{"formula": "rubidium potassium silver phosphide (RbKAgP)", "sg": "Amm2, No. 38", "case": "neutral vacancy on the silver sublattice, 32-atom supercell, elemental reference states", "xc": "optPBE-vdW", "remark": "doubtful: it includes the strain energy of another functional's geometry", "formation energy [eV]": 1.4}
{"formula": "Al6P3AsSb2", "sg": "Pm, No. 6", "case": "neutral arsenic-on-antimony antisite (site 1 of 2), 24-atom supercell, elemental reference states", "xc": "DFT (PBEsol)", "formation energy [eV]": -0.7}
{"formula": "Eu2OI2", "sg": "Ibam, No. 72", "case": "nitrogen on the oxygen site, 1 out of 6", "xc": "SOGGA", "net μ_spin per cell [μB]": 83, "maximum atom-resolved spin moment [μB]": 6.607}
{"formula": "strontium rhodium indium arsenide (Sr2Rh4InAs3)", "sg": "P-4m2, No. 115", "case": "neutral vacancy on the rhodium sublattice (site 1 of 3), periodic cell with 30 atoms", "xc": "HSE06 hybrid DFT", "density of states within about 0.4 eV of the Fermi energy [states/eV per atom]": 0.396}
{"formula": "W2Se3Te", "sg": "P2/m, No. 10", "xc": "TASK", "calculated bandgap energy [eV]": 1.2}
{"formula": "Hf2Nb2CN2", "sg": "Imm2, No. 44", "xc": "HSE03", "calculated bandgap energy [eV]": 0.0}
{"formula": "BaSr2Ca4 intermetallic", "sg": "P3m1, No. 156", "case": "neutral strontium-on-barium antisite, 28-atom supercell, elemental reference states", "xc": "DFT (PBEsol)", "formation energy [eV]": 0.0}
{"formula": "H2ZnSO5", "sg": "C2/c", "case": "neutral S vacancy, 36-atom cell", "xc": "HSE06 hybrid DFT", "calculated highest occupied to lowest unoccupied eigenvalue gap [eV]": 2.922, "net μ_spin per cell [μB]": 6, "maximum atom-resolved spin moment [μB]": 1.328}
{"formula": "iron nickel phosphide (FeNi3P2)", "sg": "C2/c, No. 15", "case": "(1 1 0) face, 13.5-Å-thick slab", "xc": "HSE06 hybrid DFT", "density of states within about 0.2 eV of the Fermi energy [states/eV per atom]": 0.178}
{"formula": "hafnium zirconium tantalum selenide (HfZrTa2Se8)", "sg": "Cm, No. 8", "case": "antimony on the selenium site (site 6 of 8), 1 out of 16", "xc": "HSE06 hybrid DFT", "density of states within about 0.4 eV of the Fermi energy [states/eV per atom]": 0.294}
{"formula": "lanthanum copper oxide (LaCuO3)", "sg": "Ama2, No. 40", "case": "zirconium on the lanthanum site, 1 out of 8", "xc": "PET-OMat-S+D3(BJ) (machine-learned potential)", "substitution energy [eV]": -0.8}
{"formula": "lithium cobalt germanide (LiCo6Ge6)", "sg": "P6/mmm, No. 191", "case": "(10-11) face, 3.7-Å-thick slab", "xc": "SOGGA", "remark": "doubtful: it includes the strain energy of another functional's geometry", "γ_surf [J/m2]": 1.9}
{"formula": "Y4Se3S", "sg": "Pm-3m", "case": "neutral S-on-Se antisite, 32-atom cell, from the pure elements", "xc": "DFT (PBEsol)", "formation energy [eV]": -0.6}
{"formula": "Fe8Ni2In3Ga intermetallic", "sg": "Pm, No. 6", "xc": "DFT (PBEsol)", "density [g cm⁻³]": 8.959, "average nearest-neighbor distance [Å]": 2.428, "cell length a [Å]": 6.590, "unit cell dimension b [Å]": 4.117, "lattice constant c [Å]": 7.160, "∠(a, c) of the conventional cell [°]": 111.0}
{"formula": "Ca3Zn intermetallic", "sg": "Cmcm, No. 63", "case": "zirconium on the calcium site (6-fold site), 1 out of 18", "xc": "r2SCAN meta-GGA", "density of states within about 0.4 eV of the Fermi energy [states/eV per atom]": 0.982}
{"formula": "zirconium titanium germanide (Zr2Ti3Ge4)", "sg": "P2_1/c, No. 14", "case": "(1 0 0) face, 13.0-Å-thick slab", "xc": "SevenNet-0 (machine-learned potential)", "γ_surf [J/m2]": 1.5}
{"formula": "WMoS3Se", "case": "sheet", "xc": "HSE06 hybrid DFT", "remark": "doubtful", "conduction band minimum below the vacuum level [eV]": 4.2}
{"formula": "Mg2CdZn2S5", "sg": "I-4m2", "xc": "r2SCAN meta-GGA", "electron band mass [m_e]": 0.23}
{"formula": "titanium niobium germanide (TiNbGe)", "sg": "P-62m, No. 189", "case": "neutral vacancy on the germanium sublattice (6-fold site), 27-atom supercell, elemental reference states", "xc": "SOGGA", "remark": "doubtful: it includes the strain energy of another functional's geometry", "formation energy [eV]": 2.8}
{"formula": "MgNiAu6 intermetallic", "sg": "P4/mmm, No. 123", "xc": "r2SCAN meta-GGA", "density of states within about 0.4 eV of the Fermi energy [states/eV per atom]": 0.445}
{"formula": "vanadium aluminum fluoride (VAlF5)", "sg": "Immm, No. 71", "case": "(0 0 1) face, 3.8-Å-thick slab", "xc": "r2SCAN+D3(BJ)-ATM", "remark": "doubtful: it includes the strain energy of another functional's geometry", "γ_surf [J/m2]": 1.3}
{"formula": "scheelite scandium vanadate(1 0 1) slab", "case": "4.4-Å-thick slab", "xc": "HISS", "remark": "doubtful: it includes the strain energy of another functional's geometry", "γ_surf [J/m2]": 0.5}
{"formula": "Ti2RuAl3 intermetallic", "sg": "P6_3/mmc, No. 194", "case": "(10-10) face, 13.2-Å-thick slab", "xc": "HISS+SOC", "remark": "doubtful: it includes the strain energy of another functional's geometry", "γ_surf [J/m2]": 1.8}
{"formula": "Fe6Ga2Al", "sg": "C2/m", "case": "neutral Al-on-Fe antisite (next to 1 Al, 9 Fe and 4 Ga), 27-atom cell, from the pure elements", "xc": "HSE06 hybrid DFT", "remark": "doubtful: it includes the strain energy of another functional's geometry", "formation energy [eV]": 0.5}